Calculated properties

Cd4Se2STe (Pmm2) by GLLB-SC => theoretical bandgap energy 1.1 eV
cesium rubidium lutetium selenide (CsRbLu2Se4) (C2/m), (010)-oriented surface, thickness t = 4.2 Å by DFT (PBE) => mean nearest-neighbor separation 2.929 Å, separation of the film's two opposite outermost atomic planes 3.137 Å, minimum atomic pair distance r_min 2.688 Å
NbSSe (P63mc), atomically thin sheet, 1 ML by DFT-LDA (remark: doubtful: it includes the strain energy of another functional's geometry) => cleaving energy 0.3 J m-2
ordered Hf0.5Ti0.5Te5 (Amm2) by PBE+D3(BJ) => unit-cell parameter a 13.58 Å, lattice parameter b 3.894 Å, c-axis length 14.12 Å, calculated density 6.686 g/cm^3, mean nearest-neighbor separation 2.861 Å, mean layer spacing 7.058 Å